First-principles data

| compound | space group | theory | magnetic moment per atom [Bohr magnetons per atom] |
|---|---|---|---|
| Na2Ta3N4 | P-3m1 | r²SCAN+rVV10 | 0.00 |
| Y4NiO7 | C2/m | r2SCAN | 0.00 |
| BeWO4 | I-4 | r²SCAN+rVV10 | 0.00 |
| RaLa9Ge2S8 | P4/nmm | r2SCAN | 0.00 |